Q: What does r2SCAN give for MoAgNaO4(001) in Imma (another termination) (remark: may be polar)?
A: The surface energy σ is 0.93 J m⁻².

Q: What does r2SCAN give for AlGaAc2O6(110) in P4/mmm?
A: The surface energy σ is 1.53 J m⁻².